With HSE06 hybrid DFT, we obtain for a Mn dopant on a Mo site in 2H-molybdenum disulfide a d_min(Mn–S), q = +1 of 2.32 angstrom, a displacement of Mn from the lattice site in charge state +1 of 0.02 angstrom, a d_min(Mn–S), q = 0 of 2.31 angstrom, a displacement of Mn from the lattice site in charge state 0 of 0.11 angstrom, a d_min(Mn–S), q = -1 of 2.31 angstrom and a displacement of Mn from the lattice site in charge state -1 of 0.10 angstrom.
Calculations on Mn on W's site beside an adatom of H in free-standing monolayer 2H-WS2 with HSE06 hybrid DFT (remark: such sites, shapes and spins missed their lab check) yield a shortest Mn–S bond length, charge state +1 of 2.29 angstrom, a Bader charge of the Mn atom in charge state +1 of 1.10 e, a shortest H–S bond length, charge state +1 of 1.35 angstrom, an out-of-plane height of H above the monolayer's outer atomic plane in the +1 charge state of 1.13 angstrom, a Bader charge of the H atom in charge state +1 of 0.05 e and a shortest Mn–S bond length, charge state 0 of 2.28 angstrom.